{"formula": "ScIBr", "sg": "P21/m, #11", "xc": "r²SCAN+D3(BJ)", "cell parameter a [Å]": 6.695, "length of lattice vector b [Å]": 3.897, "c-axis lattice parameter [Å]": 6.871}
{"formula": "HfZr3C4", "sg": "R-3m, #166", "xc": "r2SCAN meta-GGA", "cell parameter a [Å]": 3.319, "c-axis lattice parameter [Å]": 32.52}
{"formula": "MgTl2SnTe4", "sg": "I-42m, #121", "xc": "r2SCAN meta-GGA", "cell parameter a [Å]": 8.659, "c-axis lattice parameter [Å]": 7.205}
{"formula": "CdTe", "case": "substitutional silicon on the tellurium site (Si_Te), 12.5% Si substitution", "xc": "r2SCAN meta-GGA", "cell parameter a [Å]": 6.488, "average of the 4 shortest interatomic distances from the doping site [Å]": 2.608, "relative change in mean atomic volume [%]": -3.201}
{"formula": "melilite-type K2CoV2O7", "case": "substitutional fluorine on the oxygen site (F_O) (next to 2 V), 1/14 substitution", "xc": "r2SCAN meta-GGA", "cell parameter a [Å]": 8.450, "c-axis lattice parameter [Å]": 5.604, "average of the 2 shortest interatomic distances from the doping site [Å]": 1.912, "relative change in mean atomic volume [%]": 1.212}
{"formula": "Heusler MnCo2Ge", "case": "substitutional silver on the manganese site (Ag_Mn), 1/8 substitution", "xc": "r2SCAN meta-GGA", "remark": "doubtful: the cells may be in different spin or electronic states, so their differences needn't come from the stated change", "cell parameter a [Å]": 5.727, "average of the 8 shortest interatomic distances from the doping site [Å]": 2.496, "relative change in mean atomic volume [%]": 2.212}
{"formula": "CsRbAg2ZrTe4", "sg": "P2, #3", "case": "substitutional phosphorus on the tellurium site (P_Te) (site 1 of 2), 1/16 substitution", "xc": "HSE06 hybrid DFT", "cell parameter a [Å]": 6.612, "length of lattice vector b [Å]": 6.589, "c-axis lattice parameter [Å]": 8.226, "average of the 3 shortest interatomic distances from the doping site [Å]": 2.516, "relative change in mean atomic volume [%]": -1.161}
{"formula": "TiAl3-type Pd3In", "sg": "I4/mmm", "case": "Ti substituting for In, 1 in 8", "xc": "r2SCAN meta-GGA", "cell parameter a [Å]": 4.085, "c-axis lattice parameter [Å]": 7.596, "average of the 12 shortest interatomic distances from the doping site [Å]": 2.767, "relative change in mean atomic volume [%]": -0.814}
{"formula": "K2NaCuF6", "sg": "Fm-3m", "case": "O substituting for F, 16.7% O", "xc": "r2SCAN meta-GGA", "cell parameter a [Å]": 8.220, "mean dopant–nearest-neighbour distance [Å]": 1.870, "relative change in mean atomic volume [%]": 1.490}
{"formula": "Ti2AgAl3", "sg": "P3m1, #156", "case": "substitutional hafnium on the titanium site (Hf_Ti) (site 2 of 2), 1/8 substitution", "xc": "r2SCAN meta-GGA", "cell parameter a [Å]": 2.944, "c-axis lattice parameter [Å]": 13.55, "average of the 12 shortest interatomic distances from the doping site [Å]": 2.918, "relative change in mean atomic volume [%]": 1.573}
{"formula": "LaYO2", "sg": "R-3m, #166", "xc": "DFT (PBEsol)", "cell parameter a [Å]": 3.820, "c-axis lattice parameter [Å]": 19.30}
{"formula": "ε-FeSi", "sg": "P213", "case": "Ir substituting for Si, 25% Ir", "xc": "r2SCAN meta-GGA", "cell parameter a [Å]": 4.596, "average of the 13 shortest interatomic distances from the doping site [Å]": 2.634, "relative change in mean atomic volume [%]": 13.55}